First-principles data

HSE06 run on Cs₂TlCl₃ (space group R3̄c) finished: calculated bandgap energy = 4.52 eV